First-principles data

With HSE06, we obtain for oxygen vacancy in amorphous Ga–Sn–O (Ga:Sn = 1:1) (average over 3 sites, each O site surrounded by 2 Ga + 1 Sn) (remark: a learned potential made the glass; probably too shallow; leaves out levels buried in the valence band; some of its traps are shallow in r2SCAN, and may ionise in a larger cell) a position of the filled Kohn-Sham defect state relative to the CBM, q = 0 of -1.52 eV.

With HSE06, we obtain for H_i in a-In-Sn-O (In:Sn = 5:1) (avg. over sites) (remark: a learned potential made the glass; not checked against measurements; leaves out levels buried in the valence band, so may be too shallow; some of its traps are shallow in r2SCAN, and may ionise in a larger cell) an occupied Kohn-Sham defect eigenvalue with respect to the CBM at charge -1, OH group beside two trapped electrons of -0.70 eV.